{"formula": "chalcopyrite BeGeP2", "case": "(116) facet", "xc": "r2SCAN+rVV10", "surface energy [J/m2]": 1.38}
{"formula": "Sr3Ga2O6", "sg": "P2_1/c, No. 14", "case": "(100) facet", "xc": "r²SCAN", "surface energy [J/m2]": 0.51}